Simulation summary

calcium sulfide Ca$_{2}$S (space group R$\bar{3}$m) by r2SCAN+rVV10 => imaginary part of the interband dielectric function at 3 eV 0.83, imaginary part of the interband dielectric function at 5 eV 3.8
IrGa$_{3}$ intermetallic (space group Imm2) by r2SCAN => average Bader volume per Ir atom 20.7 Å³, average Bader volume per Ga atom 14.5 Å³
ScNbIr2Bi2 (space group Pmn2_1, no. 31) by r2SCAN => calculated derivative of the smallest direct gap with respect to ln V -6.64 eV, bulk modulus 141 GPa
IrPtGe6S2 (space group P-1) by r2SCAN => G 45.9 GPa, modulus of elasticity in tension 120 GPa, Poisson coefficient 0.31, calculated density 7.64 g/cm3, bulk modulus 102 GPa, universal elastic anisotropy index 0.77